First-principles data

| formula | space group | theory | modulus of rigidity [GPa] | Young's modulus E [GPa] |
|---|---|---|---|---|
| ScAl(BO3)2 | R-3 | DFT (r2SCAN) | 112 | 284 |